Calculated properties

PBEsol predicts that tantalum substituting for niobium (Ta_Nb) (site 2 of 3) in Nb5Ir7 (#25) (Ta doping level: 20%) has a density of states within about 0.4 eV of the Fermi level of 0.781 states/eV per atom.